compound & space group & system & lab value & functional & remark & result \\
\hline
tetragonal Hf$_5$Zn(110) surface & P4/mmm, No. 123 & film 4.4 angstroms in thickness & - & r2SCAN+D3(BJ) & - & DOS within ~0.2 eV of E$_F$ 1.209 states/eV per atom \\
tetragonal SrRu$_2$GeAs & I4mm, No. 107 & point defect Fe$_{\mathrm{Ru}}$, substituted fraction x = 1/10 & - & DFT-r2SCAN & - & substitution energy 1.2 eV \\
tetragonal BaMn$_2$Sn$_2$ & I4/mmm, No. 139 & point defect V$_{\mathrm{Sn}}^{×}$, 25 atoms per supercell & - & DFT-HSE06 & - & DOS within ~0.4 eV of E$_F$ 0.291 states/eV per atom; net magnetic moment of the simulation cell (spin only) 0.032 Bohr magnetons; largest local magnetic moment (spin contribution) 4.301 Bohr magnetons \\
juangodoyite Na$_2$CuC$_2$O$_6$ & - & - & - & r2SCAN+rVV10 & - & computed maximum gap around the Fermi energy 2.722 eV; computed energy gap between occupied and unoccupied states 1.527 eV \\
orthorhombic Ti$_6$TaIn$_5$ & Cmmm, No. 65 & point defect Sn$_{\mathrm{In}}$ (site 1 of 3), 20% Sn doping & - & DFT-HSE06 & - & DOS within ~0.4 eV of E$_F$ 0.611 states/eV per atom \\
triclinic ordered In$_{0.5}$Ga$_{0.5}$S$_{0.125}$Se$_{0.875}$ & P1, No. 1 & point defect S$_{\mathrm{Se}}^{×}$ (site 1 of 7), 32 atoms per supercell & - & DFT (LDA) & - & computed maximum gap around the Fermi energy 0.359 eV; computed energy gap between occupied and unoccupied states 0.359 eV \\
tetragonal ordered Ba$_{0.5}$Ca$_{0.5}$O$_{10}$ & I4/mmm, No. 139 & - & - & r2SCAN+D3(BJ) & doubtful: the cell and its end members may not have kept one structure & BaO$_{10}$–CaO$_{10}$ mixing energy (P4/mmm endmembers as reference) -6.758 meV/atom \\
rock-salt PbTe & Fm-3m & (110) surface, 11.4 Å film & PbTe (cubic, Fm-3m): electron affinity = 4.6 eV (298 K) & DFT-r2SCAN & - & conduction band minimum below the vacuum level 4.2 eV \\